Computed values

formula & symmetry & case & theory & remark & result \\
\hline
In2PAs & Pmm2 & neutral arsenic vacancy defect (Vac_As) (site 3 of 3), 24-atom cell & PBE & - & average outward breathing displacement of the defect's nearest neighbours -0.153 Å; largest displacement magnitude among host-lattice atoms 0.760 Å \\
InTe (indium monotelluride) & R3m & two-dimensional structure, 3 layers & PBE+D3(BJ) & - & mean nearest-neighbour distance 2.825 Å; z_max − z_min of the atomic positions 22.97 Å; mean interlayer distance 8.689 Å \\
(11-20) ScNb surface & P-6m2 & 9.2 Å film & PBEsol & - & DOS near EF (about ±0.2 eV) 1.345 states/eV per atom \\
Al2CS & R3m & neutral sulfur antisite on the carbon site (S_C), 28-atom cell, from the pure elements & PBE+D3(BJ) & doubtful: it includes the strain energy of another functional's geometry & defect formation energy -0.94 eV \\
Ag2InAlSe4 & I-4 & substitutional germanium impurity at the aluminum site (Ge_Al), 1 in 4 & PBEsol & - & cell parameter a 5.996 Å; c-axis lattice parameter 11.53 Å; doped-site bond distance d_avg, averaged over the 4 nearest neighbours 2.512 Å; ΔV/V (per-atom volumes) 1.024 % \\
(11-20) Ga2AlAs3 surface & P3m1 & 10.1 Å film & r2SCAN+D3(BJ) & doubtful: it includes the strain energy of another functional's geometry & E_surf 0.92 J/m² \\
Si3CGe2 & P3m1 & N substituting for C, under +2.25% of biaxial strain in the (0001) plane (on the ordered crystal's own axes), 1 in 4 & PBEsol & - & cell parameter a 3.724 Å; c-axis lattice parameter 9.012 Å; mean distance between the dopant and the closest atom 1.674 Å; ΔV/V (per-atom volumes) 0.184 % \\
CaPd2As2 & I4/mmm & (100) surface, 6.4 Å film & vdW-DF & - & DOS near EF (about ±0.2 eV) 0.395 states/eV per atom \\